Calculated properties

Compound & Symmetry & Functional & Result \\
\hline
CeCuInS$_{3}$ & Cmcm & r²SCAN & In quadrupolar coupling constant C$_{Q}$ (absolute value) 33.8 MHz; highest zero-field quadrupole resonance frequency of the In nuclei 5.63 MHz \\
Li$_{2}$ThCl$_{8}$ & C2/m & r2SCAN + spin-orbit coupling & spin splitting of the valence band 0.00 meV; spin-splitting parameter α of the valence band 0.00 eV Å; spin-orbit-induced spin splitting in the conduction band 0.00 meV; conduction-band spin-splitting constant α 0.00 eV Å \\
ZnInAlSe$_{4}$ & I$\bar{4}$ & r2SCAN+rVV10 shifted to the HSE06 gap & calculated offset of the absorption onset above the band gap 0.04 eV; direct absorption onset at α = 10 μm⁻¹ 3.38 eV; direct optical absorption coefficient α at λ = 589 nm 0.00 per μm; ideal solar cell efficiency for a 0.5 μm thick absorber with direct absorption only 11.9 % \\
Ti4TaBi2 & I4/mcm & r²SCAN & formation energy from the elements -0.08 eV atom⁻¹ \\
Fe$_{5}$Ir$_{4}$ & I4/mmm & r²SCAN & iron 3d density of states at the Fermi energy per eV per iron atom 0.60; iridium 5d density of states at the Fermi energy per eV per iridium atom 0.77 \\
Sc4Co4Ga & C2/m & r²SCAN & formation energy from the elements -0.28 eV atom⁻¹ \\
CaLa$_{2}$CBi & P4/mmm & r2SCAN+rVV10 & La 5d electron count per atom (filled states) 2.1; La 4f electron count per atom (filled states) 0.2; occupied La 4f band centre relative to E$_{F}$ -1.65 eV; C 2p electron count per atom (filled states) 3.4; occupied C 2p band centre relative to E$_{F}$ -1.94 eV; Bi 6s electron count per atom (filled states) 1.7 \\
BaWN$_{3}$ & C2/m & r²SCAN & electron m* (∥ b) 1.1 m_e; electron effective mass along an axis tilted 13 degrees from [10$\bar{1}$] 11 m_e; electron effective mass along an axis tilted 28 degrees from [101] 21 m_e \\
La3ScO6 & R-3 & r²SCAN & avg. Bader vol. (La) 19.7 Å³; avg. Bader vol. (Sc) 8.7 Å³; avg. Bader vol. (O) 16.2 Å³ \\
PbMnCl$_{5}$ & C2/c & r2SCAN+U+rVV10 & mean Bader effective charge Q$_{B}$ of Pb 1.37 e; mean Bader effective charge Q$_{B}$ of Mn 1.60 e; mean Bader effective charge Q$_{B}$ of Cl -0.59 e \\
NaH$_{2}$PO$_{4}$ & P2$_{1}$/c & r²SCAN & dE_g/dP 108 meV/GPa; calculated dE_g/d ln V -3.58 eV; calculated direct band gap deformation potential ∂E$_{g}$,dir/∂ln V -4.05 eV; B 33.2 GPa \\
K$_{3}$Ac$_{2}$NpTe$_{6}$ & C2/m & r2SCAN+rVV10 & principal component of the electric field gradient at the actinium site 4.66 ×10²¹ V/m²; EFG asymmetry (Ac) 0.30 \\
Ba2Pt6GaP & R-3m & r²SCAN & absorptive part of the interband relative permittivity at 3 eV 13; absorptive part of the interband relative permittivity at 5 eV 5.2 \\
Mg17AuAl11 & Cm & r²SCAN & mean Bader effective charge Q$_{B}$ of Mg 1.39 e; mean Bader effective charge Q$_{B}$ of Au -3.53 e; mean Bader effective charge Q$_{B}$ of Al -1.82 e \\
TiRuP & Pnma & r²SCAN & absorptive part of the interband relative permittivity at 0.5 eV 33; absorptive part of the interband relative permittivity at 0.75 eV 15; absorptive part of the interband relative permittivity at 1 eV 27; absorptive part of the interband relative permittivity at 1.25 eV 35; absorptive part of the interband relative permittivity at 1.5 eV 33; absorptive part of the interband relative permittivity at 2 eV 27 \\
LaAgO3 & Pbcm & r²SCAN & formation energy from the elements -1.99 eV atom⁻¹ \\